Computed values

r2SCAN with half a core hole run on amorphous phase of InGaZnO₄ (3 K/ps quench), O atom (of a hydroxyl; neighbours Zn at 2.00 Å (which has 5 O), Zn at 2.05 Å (4 O), In at 2.21 Å (5 O); H at 1.001 Å; 1.0 Å from the defect) at interstitial H (charge +1; as a hydroxyl; nearest metals Zn at 2.4 Å, Zn at 2.4 Å, In at 2.5 Å, Ga at 2.6 Å and Ga at 2.9 Å), 1 eV broadening, energy scale calibrated to ZnO's measured peak (remark: not checked against measurements; a learned potential made the glass; includes a lasting rearrangement of the glass) finished: σ_peak (O K-edge absorption, 1st of 2 peaks) = 1.49 Mb, maximum cross-section σ_max of O K-edge absorption peak 2 of 2 = 0.49 Mb
r2SCAN with a full core hole run on Ga-Zn-O in the amorphous phase (Ga:Zn at. ratio 2:1), O atom (neighbours Ga at 1.84 Å (which has 4 O), Zn at 1.95 Å (4 O), Ga at 1.96 Å (5 O)), defect-free, quenched sample 8, 1 eV broadening, energy scale calibrated to ZnO's measured peak (remark: not checked against measurements; a learned potential made the glass) finished: σ_peak (O K-edge absorption, 1st of 2 peaks) = 1.13 Mb, maximum cross-section σ_max of O K-edge absorption peak 2 of 2 = 0.74 Mb